First-principles data

At the optPBE-vdW level, a Sc-on-Hf substitution in HfSi2 (C2/c, monoclinic) (substitution level 1/10) shows a density of states within about 0.4 eV of the Fermi level of 0.234 states/eV per atom. At the HSE12s level, neutral antisite Mo on the Ti sublattice in MoTiSe4 (Cm, monoclinic) (simulation box of 36 atoms) shows a density of states within about 0.4 eV of the Fermi level of 0.341 states/eV per atom.